Relaxed structures from a DFT study of the gas-phase ligand exchange TaHI4 + AlH3 → TaH2I3 + AlH2I

They can include metastable forms and fragments. Learned potentials proposed many of the starting structures.

The products' complex (1 Al, 4 H, 4 I and 1 Ta atoms, singlet), relaxed in ωB97X-D3(BJ):
10
pbc="F F F"
Ta 1.118 0.398 0.178
H 2.111 0.987 -1.128
I 1.767 2.255 1.856
I -0.373 0.693 -2.164
I 2.586 -1.634 0.854
I -2.265 -2.705 -0.84
Al -1.625 -0.396 -0.182
H -0.489 0.955 0.69
H -2.783 0.446 0.461
H -0.046 -0.998 0.274

An intermediate (1 Al, 4 H, 4 I and 1 Ta atoms, singlet), relaxed in ωB97X-D3(BJ):
10
pbc="F F F"
Ta 1.057 0.423 0.427
H -0.499 0.385 1.215
I 2.294 0.061 -1.866
I 0.191 -2.257 0.422
I 0.752 2.985 0.56
I 2.559 -0.092 2.492
Al -1.552 -0.635 -0.635
H -2.735 -0.304 0.35
H -0.317 0.512 -0.825
H -1.749 -1.078 -2.139

The reactants' complex (1 Al, 4 H, 4 I and 1 Ta atoms, singlet), relaxed in ωB97X-D3(BJ):
10
pbc="F F F"
Ta 0.695 -0.621 -0.635
H 0.422 0.066 1.097
I 0.232 -1.087 -3.155
I -0.944 -2.475 0.284
I 1.719 1.786 -0.99
I 2.866 -1.696 0.321
Al -1.053 0.943 0.963
H -0.904 0.371 -0.654
H -2.225 0.215 1.724
H -0.807 2.498 1.046
